tetragonal Ba3NaMg4 in P4/mmm, No. 123 | PET-MAD-S 1.6 (machine-learned potential) | lowest zone-center optical phonon frequency (negative if imaginary) 33.90 cm^-1